At the HSE level, a sheet of ordered UO2Br0.75Cl0.25 (remark: doubtful: it includes the strain energy of another functional's geometry) shows an alloy formation energy referenced to the corresponding UO2Br and UO2Cl sheets of 0.134 meV per atom.